Simulation summary

formula	space group	method	VBM depth below vacuum [eV]
monoclinic Sc₃YO₆ (301̄)	P2₁/m	DFT-r2SCAN	6.22
orthorhombic ZrPb₂S₄ (010)	Pbam	DFT-r2SCAN	5.33
tetragonal BeHg₄Se₅ (100)	I4̄	DFT-r2SCAN	5.48
monoclinic Mn₂BaO₄ (010)	P2₁/m	DFT-r2SCAN	3.41